First-principles data

Measurements on InO(OH) (Pmn21) find a density of 6.25 g/cm³ (X-ray density). r²SCAN+rVV10 gives InO(OH) (Pmn21) a ρ of 6.18 g cm⁻³, an energy relative to competing phases of -10 meV per atom and a cohesive energy (E_coh) of 4.30 eV atom⁻¹.

r²SCAN+rVV10 predicts that cubic ScIr2Ga (Fm-3m, no. 225) has a ρ of 13.95 g cm⁻³, an energy relative to competing phases of -23 meV per atom, a cohesive energy (E_coh) of 6.48 eV atom⁻¹ and a D(E_F) of 0.08 per eV per atom.

r²SCANh predicts that orthorhombic NdTiNbO6 (Pna21, no. 33) has a ρ of 5.77 g cm⁻³.

r²SCAN predicts that Ti3Rh5B2 (P4/mbm) has a ρ of 8.80 g cm⁻³, a cohesive energy (E_coh) of 6.12 eV atom⁻¹ and a D(E_F) of 0.523 per eV per atom.

r²SCAN+rVV10 predicts that monoclinic InSe2 (C2/m, no. 12) has a ρ of 5.78 g cm⁻³, an energy relative to competing phases of 49 meV per atom and a cohesive energy (E_coh) of 3.20 eV atom⁻¹.

In experiments on SnO (tetragonal, P4/nmm), the cohesive energy is 4.3188 eV per atom (0 K). In experiments on SnO (tetragonal, PbO (red) type, P4/nmm), the density is 6.25 g/cm³. r²SCAN+rVV10 gives trigonal tin monoxide (SnO) (P31c, no. 159) a ρ of 6.32 g cm⁻³, an energy relative to competing phases of 142 meV per atom and a cohesive energy (E_coh) of 4.48 eV atom⁻¹.

r²SCAN gives NbIrSn (F-43m) a ρ of 11.24 g cm⁻³, an energy relative to competing phases of -241 meV per atom and a cohesive energy (E_coh) of 6.26 eV atom⁻¹.

r²SCAN gives cubic LaY3Sb4 (Pm-3m, no. 221) a ρ of 5.91 g cm⁻³, an energy relative to competing phases of 29 meV per atom, a cohesive energy (E_coh) of 4.71 eV atom⁻¹ and a D(E_F) of 0.10 per eV per atom.

r²SCAN+rVV10 gives CsRbSn2O3 (R-3m) a ρ of 4.93 g cm⁻³, an energy relative to competing phases of 6 meV per atom and a cohesive energy (E_coh) of 4.06 eV atom⁻¹.

r²SCAN+rVV10 predicts that AgHgCdInS4 (I-4) has a ρ of 5.57 g cm⁻³, an energy relative to competing phases of 20 meV per atom and a cohesive energy (E_coh) of 3.04 eV atom⁻¹.

r²SCAN+U predicts that monoclinic Tl3MoF6 (C2/m, no. 12) has a ρ of 7.14 g cm⁻³ and an energy relative to competing phases of -5 meV per atom.

vdW-DF3-opt2 gives Nb2WTe3S6 (Pmc21) a ρ of 5.81 g cm⁻³, an energy relative to competing phases of 75 meV per atom and a D(E_F) of 0.67 per eV per atom.